Computed values

According to PBEsol, MnMgSeTe (#6) (uniaxially strained by +2% along [001], zero transverse strain) has a maximum local spin moment of 4.187 μ_B, an E(ε) − E(0) of 2.572 meV per atom and a uniaxial stress (+ tensile, − compressive) of 1.896 GPa.